Ti₅Co₆Cu (P3̄m1) by r²SCAN → E_f -0.3 eV atom⁻¹
TaPd₁₂In₃ (I4/mmm) by r²SCAN → E_f -0.5 eV atom⁻¹
Fe₈Ga (I4/mmm) by r²SCAN → E_f 0.0 eV atom⁻¹
ThCoGe (Pnma) by r²SCAN → E_f -0.6 eV atom⁻¹
Ba2Sn3O8 (C2/m) by HSE06 → E_f -2.1 eV atom⁻¹
cobalt dioxide (C2/m) by r2SCAN+U → E_f -0.9 eV atom⁻¹
Li₂GeTe₃ (Cmc2₁) by r2SCAN+rVV10 → E_f -0.6 eV atom⁻¹
ScTi₂Al₅ (I4/mmm) by revTPSS → E_f -0.4 eV atom⁻¹
silica (I4̄2d) by r²SCAN → E_f -3.0 eV atom⁻¹ [lab value: SiO2 (phase not stated): formation enthalpy -910.9 kJ/mol (298.15 K, solid)]
tellurium tetrafluoride (P2₁2₁2₁) by r²SCAN → E_f -2.2 eV atom⁻¹ [lab value: formation enthalpy -1032.2 kJ/mol, or -2.1396 eV/atom (298 K)]
HfCrSi (Pnma) by r²SCAN → E_f -0.6 eV atom⁻¹
NaSr7Sn8F48 (Fm-3m) by r2SCAN0 → E_f -3.2 eV atom⁻¹